DFT results

1. CuAl2 (space group I4/mcm), (001) surface, C16 structure, 16.8 Å slab, relaxed in the 1×1 cell, cut between atomic planes 1.20 Å apart, with Cu outermost on one side and Al on the other, on the side cut with Al outermost, for the outermost Al atom: r²SCAN d_min(Al–Cu), higher of 2 distinct values 2.455 angstrom